crystal, space group, theory, result
Y2Zn3Al, Imm2, r2SCAN meta-GGA, interband part of Im ε(ω) at a photon energy of 3 eV 7.8; interband part of Im ε(ω) at a photon energy of 5 eV 8.9
Pd₃Pt₂V, Cmmm, r2SCAN meta-GGA, interband part of Im ε(ω) at a photon energy of 3 eV 16; interband part of Im ε(ω) at a photon energy of 5 eV 5.2
Mo₂Pd₃, I4/mmm, r2SCAN meta-GGA, interband part of Im ε(ω) at a photon energy of 0.5 eV 137; interband part of Im ε(ω) at a photon energy of 0.75 eV 85; interband part of Im ε(ω) at a photon energy of 1 eV 59; interband part of Im ε(ω) at a photon energy of 1.25 eV 48; interband part of Im ε(ω) at a photon energy of 1.5 eV 42; interband part of Im ε(ω) at a photon energy of 2 eV 26
CaSn₉Y₂, P4/mmm, r2SCAN meta-GGA, interband part of Im ε(ω) at a photon energy of 0.5 eV 83; interband part of Im ε(ω) at a photon energy of 0.75 eV 70; interband part of Im ε(ω) at a photon energy of 1 eV 71; interband part of Im ε(ω) at a photon energy of 1.25 eV 48; interband part of Im ε(ω) at a photon energy of 1.5 eV 38; interband part of Im ε(ω) at a photon energy of 2 eV 23
Ca₂PtZn, P4/mmm, r2SCAN meta-GGA, interband part of Im ε(ω) at a photon energy of 0.5 eV 16; interband part of Im ε(ω) at a photon energy of 0.75 eV 13; interband part of Im ε(ω) at a photon energy of 1 eV 14; interband part of Im ε(ω) at a photon energy of 1.25 eV 36; interband part of Im ε(ω) at a photon energy of 1.5 eV 22; interband part of Im ε(ω) at a photon energy of 2 eV 9.9
ordered Hf₀.₇₅Zr₀.₂₅Co, R3̄m, r2SCAN meta-GGA, interband part of Im ε(ω) at a photon energy of 0.5 eV 20; interband part of Im ε(ω) at a photon energy of 0.75 eV 22; interband part of Im ε(ω) at a photon energy of 1 eV 20; interband part of Im ε(ω) at a photon energy of 1.25 eV 14; interband part of Im ε(ω) at a photon energy of 1.5 eV 11; interband part of Im ε(ω) at a photon energy of 2 eV 15
AgSc₅Zr₄, P4/mmm, r2SCAN meta-GGA, interband part of Im ε(ω) at a photon energy of 0.5 eV 90; interband part of Im ε(ω) at a photon energy of 0.75 eV 60; interband part of Im ε(ω) at a photon energy of 1 eV 38; interband part of Im ε(ω) at a photon energy of 1.25 eV 30; interband part of Im ε(ω) at a photon energy of 1.5 eV 22; interband part of Im ε(ω) at a photon energy of 2 eV 17
BaCuRhSr, R3m, r2SCAN+rVV10, interband part of Im ε(ω) at a photon energy of 0.5 eV 59; interband part of Im ε(ω) at a photon energy of 0.75 eV 45; interband part of Im ε(ω) at a photon energy of 1 eV 23; interband part of Im ε(ω) at a photon energy of 1.25 eV 13; interband part of Im ε(ω) at a photon energy of 1.5 eV 11; interband part of Im ε(ω) at a photon energy of 2 eV 13
PtRh₂Sr₆, P3̄1m, r2SCAN meta-GGA, interband part of Im ε(ω) at a photon energy of 3 eV 6.5; interband part of Im ε(ω) at a photon energy of 5 eV 2.5
CaAu8In2, C2/m, r2SCAN meta-GGA, interband part of Im ε(ω) at a photon energy of 0.5 eV 107; interband part of Im ε(ω) at a photon energy of 0.75 eV 85; interband part of Im ε(ω) at a photon energy of 1 eV 55; interband part of Im ε(ω) at a photon energy of 1.25 eV 39; interband part of Im ε(ω) at a photon energy of 1.5 eV 33; interband part of Im ε(ω) at a photon energy of 2 eV 16
Ga₂NbPd₉, P4/mmm, r2SCAN meta-GGA, interband part of Im ε(ω) at a photon energy of 0.5 eV 30; interband part of Im ε(ω) at a photon energy of 0.75 eV 35; interband part of Im ε(ω) at a photon energy of 1 eV 45; interband part of Im ε(ω) at a photon energy of 1.25 eV 42; interband part of Im ε(ω) at a photon energy of 1.5 eV 42; interband part of Im ε(ω) at a photon energy of 2 eV 39
FeGeNiRu, F4̄3m, r2SCAN meta-GGA, interband part of Im ε(ω) at a photon energy of 3 eV 21; interband part of Im ε(ω) at a photon energy of 5 eV 8.7
Ca₂Ga₃PtZn₄, P4̄m2, r2SCAN meta-GGA, interband part of Im ε(ω) at a photon energy of 0.5 eV 80; interband part of Im ε(ω) at a photon energy of 0.75 eV 58; interband part of Im ε(ω) at a photon energy of 1 eV 37; interband part of Im ε(ω) at a photon energy of 1.25 eV 25; interband part of Im ε(ω) at a photon energy of 1.5 eV 21; interband part of Im ε(ω) at a photon energy of 2 eV 16
Sc2GaGe2, Immm, r2SCAN meta-GGA, interband part of Im ε(ω) at a photon energy of 3 eV 15; interband part of Im ε(ω) at a photon energy of 5 eV 9.4
ScCo3Ge2, P6/mmm, r2SCAN meta-GGA, interband part of Im ε(ω) at a photon energy of 0.5 eV 85; interband part of Im ε(ω) at a photon energy of 0.75 eV 44; interband part of Im ε(ω) at a photon energy of 1 eV 35; interband part of Im ε(ω) at a photon energy of 1.25 eV 28; interband part of Im ε(ω) at a photon energy of 1.5 eV 27; interband part of Im ε(ω) at a photon energy of 2 eV 19
RhPd2Cu, R3m, r2SCAN meta-GGA, interband part of Im ε(ω) at a photon energy of 3 eV 12; interband part of Im ε(ω) at a photon energy of 5 eV 5.4
Mn₂NRuZn, P4/mmm, r2SCAN meta-GGA, interband part of Im ε(ω) at a photon energy of 3 eV 14; interband part of Im ε(ω) at a photon energy of 5 eV 9.9
Ba₄In₃Pt₂, C2/m, r2SCAN meta-GGA, interband part of Im ε(ω) at a photon energy of 0.5 eV 60; interband part of Im ε(ω) at a photon energy of 0.75 eV 40; interband part of Im ε(ω) at a photon energy of 1 eV 27; interband part of Im ε(ω) at a photon energy of 1.25 eV 25; interband part of Im ε(ω) at a photon energy of 1.5 eV 20; interband part of Im ε(ω) at a photon energy of 2 eV 12
Au₉In₂La₃, Immm, r2SCAN meta-GGA, interband part of Im ε(ω) at a photon energy of 3 eV 8.9; interband part of Im ε(ω) at a photon energy of 5 eV 6.9
BaBiPd, P6₃/mmc, r2SCAN+rVV10, interband part of Im ε(ω) at a photon energy of 0.5 eV 6.0; interband part of Im ε(ω) at a photon energy of 0.75 eV 9.0; interband part of Im ε(ω) at a photon energy of 1 eV 23; interband part of Im ε(ω) at a photon energy of 1.25 eV 8.1; interband part of Im ε(ω) at a photon energy of 1.5 eV 5.8; interband part of Im ε(ω) at a photon energy of 2 eV 10
CaCuGe3, C2/m, r2SCAN meta-GGA, interband part of Im ε(ω) at a photon energy of 3 eV 16; interband part of Im ε(ω) at a photon energy of 5 eV 7.7
Ge₃InIr₄La₂, P4̄m2, r2SCAN meta-GGA, interband part of Im ε(ω) at a photon energy of 0.5 eV 31; interband part of Im ε(ω) at a photon energy of 0.75 eV 43; interband part of Im ε(ω) at a photon energy of 1 eV 29; interband part of Im ε(ω) at a photon energy of 1.25 eV 26; interband part of Im ε(ω) at a photon energy of 1.5 eV 21; interband part of Im ε(ω) at a photon energy of 2 eV 17
PdSnAs2, C2/m, r2SCAN meta-GGA, interband part of Im ε(ω) at a photon energy of 0.5 eV 27; interband part of Im ε(ω) at a photon energy of 0.75 eV 23; interband part of Im ε(ω) at a photon energy of 1 eV 24; interband part of Im ε(ω) at a photon energy of 1.25 eV 36; interband part of Im ε(ω) at a photon energy of 1.5 eV 31; interband part of Im ε(ω) at a photon energy of 2 eV 24
HfMgPt₂, P4/mmm, r2SCAN meta-GGA, interband part of Im ε(ω) at a photon energy of 3 eV 7.4; interband part of Im ε(ω) at a photon energy of 5 eV 9.9
Cu₆Mg₆Zn, P6/mmm, r2SCAN meta-GGA, interband part of Im ε(ω) at a photon energy of 3 eV 5.0; interband part of Im ε(ω) at a photon energy of 5 eV 3.3
ScTa3C4, Cmmm, r2SCAN meta-GGA, interband part of Im ε(ω) at a photon energy of 3 eV 11; interband part of Im ε(ω) at a photon energy of 5 eV 13
NbVW, Imma, r2SCAN meta-GGA, interband part of Im ε(ω) at a photon energy of 0.5 eV 22; interband part of Im ε(ω) at a photon energy of 0.75 eV 25; interband part of Im ε(ω) at a photon energy of 1 eV 36; interband part of Im ε(ω) at a photon energy of 1.25 eV 39; interband part of Im ε(ω) at a photon energy of 1.5 eV 38; interband part of Im ε(ω) at a photon energy of 2 eV 38
Ga₃La₂Si, Fmmm, r2SCAN meta-GGA, interband part of Im ε(ω) at a photon energy of 3 eV 16; interband part of Im ε(ω) at a photon energy of 5 eV 8.8
Ga₅Hf₂, P4/mbm, r2SCAN meta-GGA, interband part of Im ε(ω) at a photon energy of 0.5 eV 68; interband part of Im ε(ω) at a photon energy of 0.75 eV 43; interband part of Im ε(ω) at a photon energy of 1 eV 41; interband part of Im ε(ω) at a photon energy of 1.25 eV 36; interband part of Im ε(ω) at a photon energy of 1.5 eV 34; interband part of Im ε(ω) at a photon energy of 2 eV 24
CHfSZr, P6₃mc, r2SCAN meta-GGA, interband part of Im ε(ω) at a photon energy of 3 eV 8.6; interband part of Im ε(ω) at a photon energy of 5 eV 8.5
Ru₆ScZr₅, Cmmm, r2SCAN meta-GGA, interband part of Im ε(ω) at a photon energy of 3 eV 20; interband part of Im ε(ω) at a photon energy of 5 eV 14
HfRh₄Zn₃, R3̄m, r2SCAN meta-GGA, interband part of Im ε(ω) at a photon energy of 0.5 eV 51; interband part of Im ε(ω) at a photon energy of 0.75 eV 27; interband part of Im ε(ω) at a photon energy of 1 eV 22; interband part of Im ε(ω) at a photon energy of 1.25 eV 23; interband part of Im ε(ω) at a photon energy of 1.5 eV 21; interband part of Im ε(ω) at a photon energy of 2 eV 21